Calculated properties

1. ScTaRuFe in F-43m, (110) surface, 6.6 Å film: LDA density of states within about 0.2 eV of the Fermi level 1.073 states/eV per atom, spin polarisation near the Fermi level -22.50 %, largest spin moment on one atom 0.862 μB
2. Sc2C in P-3m1, O substituting for C, 1 in 9: HISS density of states within about 0.4 eV of the Fermi level 0.560 states/eV per atom
3. LaRuNAs in P4/nmm, tetragonal, neutral native La interstitial, 32 atoms per supercell, pure elements as reference: r²SCAN formation energy 3.07 eV
4. (11-20)-oriented YSc2N surface in R-3m, rhombohedral, 4.9 Å thick: HSE computed band gap 0.00 eV
5. Sc3IrO6 in R-3, rhombohedral, Ca-for-Sc substitution, 1 in every 12 substituted: LDA (remark: doubtful: it includes the strain energy of another functional's geometry) substitution energy 2.05 eV
6. Cs2TaBr6 in Fm-3m, cubic, neutral Ta vacancy, 36-atom simulation cell: r²SCAN density of states within about 0.4 eV of the Fermi level 0.572 states/eV per atom
7. Ta12Ag2Ir13 in Fmm2, orthorhombic, dopant pair: middle: GGA-PBEsol (remark: doubtful: the cells may differ in a second way, such as a distortion that only some of them made, so their differences needn't come from the stated change) interaction energy of the pair (negative for attraction) -0.034 eV
8. (101)-oriented La5In3 surface in I4/mcm, tetragonal, 8.3 Å thick: HISS (remark: doubtful: it includes the strain energy of another functional's geometry) surface energy 0.88 J/m²
9. MgAg2Cu in I-4m2, tetragonal, neutral H interstitial, 36-atom simulation cell: r2SCAN+SOC density of states within about 0.4 eV of the Fermi level 0.266 states/eV per atom
10. TiTaNbCo9 in Amm2, neutral Co vacancy (next to 8 Co, 2 Nb and 2 Ti), 24-atom cell, from the pure elements: r²SCAN (remark: doubtful: the cells may differ in a second way, such as a distortion that only some of them made, so their differences needn't come from the stated change) formation energy 0.82 eV
11. Cu2HfSe2S in P21/m, monoclinic: r²SCAN mean distance from S to its nearest neighbour 2.236 Å, mean distance from Se to its nearest neighbour 2.416 Å
12. 1T-SnS2, neutral S-on-Sn antisite defect, 27-atom supercell, S-rich conditions: LDA formation energy 0.60 eV
13. TiNbGaC in P63mc, hexagonal: GGA-PBEsol formation energy -0.76 eV per atom
14. Ca2NiAgC in P4/mmm, tetragonal, neutral Ag vacancy, 30-atom simulation cell: HISS density of states within about 0.4 eV of the Fermi level 0.289 states/eV per atom
15. Ta2SnO6 in C2/m: r²SCAN computed band gap 2.43 eV
16. α″-Fe8N: PBEsol+DMFT largest lasting moment of a d shell in the paramagnet 2.308 μB, largest instantaneous moment of a d shell 2.633 μB
17. Pd15AuIn4 in P4/mmm, tetragonal, neutral Pd vacancy (site 5 of 6), 40 atoms per supercell, pure elements as reference: r²SCAN formation energy 1.01 eV
18. Fe3CoAl4 in P4/mmm, tetragonal, Pb-for-Al substitution (next to 4 Co and 4 Fe), 1 in every 16 substituted: r²SCAN (remark: doubtful: a reported test of magnetic order or of stability may not show what is said of it) net spin moment of the cell 7.357 μB
19. (100)-oriented MgNi6In5 surface in C2/m, monoclinic, 6.5 Å thick: HSE (remark: doubtful: it includes the strain energy of another functional's geometry) surface energy 1.12 J/m²
20. Nb3Al2C in P4132, cubic, As-for-Al substitution, 1 in every 8 substituted: SOGGA computed gap between filled and empty levels 0.000 eV
21. Ti6AlAs2 in P31m, trigonal: optB88-vdW density of states within about 0.4 eV of the Fermi level 0.649 states/eV per atom
22. Sr2Bi2O7 in Imma, orthorhombic, As-for-Bi substitution (site 1 of 2), 1 in every 8 substituted: r2SCAN+D3(BJ) computed widest gap near the Fermi level 0.750 eV, computed gap between filled and empty levels 0.750 eV
23. Mg8NiPd5Cu2 in P2/m, monoclinic: MACE-MPA-0 (machine-learned potential) transverse speed of sound in a polycrystal 2.284 km/s, elastic Debye temperature 303.8 K
24. Ru6RhAl7 in P4/mmm, Mn substituting for Ru (site 3 of 3), 8.33% Mn: BEEF-vdW density of states within about 0.4 eV of the Fermi level 0.648 states/eV per atom, spin polarisation near the Fermi level -8.86 %, net spin moment of the cell 3.072 μB, largest spin moment on one atom 2.765 μB